Calculated properties

Calculations on a neutral missing F atom (v<sub>F</sub>) (site 3 of 3) in MgMn<sub>3</sub>F<sub>8</sub> (#71) (simulation box of 24 atoms) with DFT-r2SCAN yield a total magnetization of the cell of 11 μB and a maximum spin magnetic moment on a single atom of 4.697 μB.